1. MgCdSeTe on In2AsSb at +0% strain, anion first: PBEsol barrier layer strain (absolute value) 1.06 %